Calculated properties

Crystal  Space group  Case  Method  Remark  Result
SnSSe  Cc  -  r²SCAN  -  minimum first-shell distance around Se 2.539 angstrom; maximum first-shell Se–neighbour separation r_max 2.542 angstrom
Cd2MgSeTe2  P3m1  -2.4% strain along the [1-100] axis, no transverse cell relaxation  GGA-PBEsol  doubtful  minimum first-shell distance around Se 2.618 angstrom
Cr2CuAgSe4  Cm  -  DFT-LDA  -  minimum first-shell distance around Se 2.344 angstrom; maximum first-shell Se–neighbour separation r_max 2.640 angstrom
PtHfSe2Te2  P2/m  -  r2SCAN+D3(BJ)  -  minimum first-shell distance around Se 2.568 angstrom; maximum first-shell Se–neighbour separation r_max 2.676 angstrom
Ag3TlSe2  C2/m  -  r²SCAN  -  minimum first-shell distance around Se 2.600 angstrom; maximum first-shell Se–neighbour separation r_max 2.759 angstrom
Cd8S5Se3  Pm  -  DFT-LDA  -  minimum first-shell distance around Se 2.586 angstrom; maximum first-shell Se–neighbour separation r_max 2.613 angstrom
Nb2Se3  P21/m  -  GGA-PBE  -  minimum first-shell distance around Se 2.526 angstrom; maximum first-shell Se–neighbour separation r_max 2.995 angstrom
Sc2RbCsSe4  C2/m  -  GGA-PBE  -  minimum first-shell distance around Se 2.755 angstrom; maximum first-shell Se–neighbour separation r_max 2.780 angstrom
SnPb5S4Se2  P1  (001) biaxial strain, ε_∥ = +1%, ε_⊥ = 0  GGA-PBEsol  doubtful: the k-mesh, or the interpolation on it, may be too coarse  minimum first-shell distance around Se 2.992 angstrom; maximum first-shell Se–neighbour separation r_max 3.112 angstrom
Al8Te2Se5S  Pm  -  PBE+D3(BJ)  -  minimum first-shell distance around Se 2.438 angstrom; maximum first-shell Se–neighbour separation r_max 2.492 angstrom
Sn2Ge2SeTe3  Pm  -  rev-vdW-DF2  -  minimum first-shell distance around Se 2.538 angstrom; maximum first-shell Se–neighbour separation r_max 2.835 angstrom
HgSnSeTe  Pmm2  +3% strain applied along the [010] axis  r²SCAN  doubtful  minimum first-shell distance around Se 2.725 angstrom